First-principles data

Compound	Space group	Case	Functional	Remark	Substitution energy [eV]
Sn5S8Se2	P-3m1	As_S (site 3 of 4), 1 in every 24 substituted	HSE06+D3(BJ)	-	2.36
VTiTa3C5	R3m	Zr_Ta (site 3 of 3), 1 in every 12 substituted	PBEsol	doubtful: the cells may differ in a second way, such as a distortion that only some of them made, so their differences needn't come from the stated change	-0.41
alpha-Pd3Nb	-	Cd_Pd (site 1 of 2), 1 in every 27 substituted	r2SCAN+SOC	-	0.76
Pt2MoSi3	Pmc21	In_Si (next to 1 Mo, 5 Pt and 2 Si), 1 in every 12 substituted	BEEF-vdW	-	1.15
Sb2AsS2	C2/m	Ir_Sb (5-fold site), 1 in every 12 substituted	rev-vdW-DF2	doubtful: it includes the strain energy of another functional's geometry	0.89
MoWS3Se	P-3m1	P_Se, 1 in every 6 substituted	rVV10	-	1.07
Cr3N2	C2/m	C_N (site 2 of 3), 1 in every 18 substituted	r2SCAN	-	0.81
W13Cr3	Amm2	Ti substituting for W (site 2 of 7), 1 in 26	PBEsol	-	-0.74
OsYBa2O6	Fm-3m	Zr_Y, 1 in every 4 substituted	r2SCAN	not the ground state	0.03
Sn2GeSi3N8	R3m	Sb_Sn (4-fold site), 1 in every 4 substituted	r2SCAN+rVV10	doubtful: it includes the strain energy of another functional's geometry	2.32
Fe11Si5	Pm-3m	Pt_Fe (next to 3 Fe and 5 Si), 1 in every 22 substituted	PET-OMat-S (machine-learned potential)	-	0.29
orthorhombic SnPd2	-	Al_Sn, 1 in every 8 substituted	MS-B86bl	doubtful: it includes the strain energy of another functional's geometry	-0.85
Cd7ZnTe8	P3m1	As substituting for Te (site 3 of 8), 1 in 24	LDA	doubtful: it includes the strain energy of another functional's geometry	1.37
Sn2Ag2Au3	C2/m	Cd_Ag, 1 in every 8 substituted	HSE06	doubtful: it includes the strain energy of another functional's geometry	-0.22
MnCrV3	C2/c	Cd_Mn, 1 in every 6 substituted	HSE06	-	1.02
UReB4	Cmmm	Nb substituting for U, 1 in 4	r2SCAN	-	1.45